DFT results

Task: estimate the ωB97M-V//r2SCAN+rVV10 result for a neutral In atom on Al's site in clean AlAs(001)-c(4×4)β (1.28 nm² cell) (remark: r2SCAN+rVV10 missed its lab check).
Answer: E_seg from atomic layer 9 to atomic layer 3 (negative if favourable) -0.22 eV, layer-9-to-layer-5 segregation energy, counting atomic layers (negative means favourable) -0.04 eV and subsurface segregation energy from the ninth to the seventh atomic plane (negative if favourable) -0.05 eV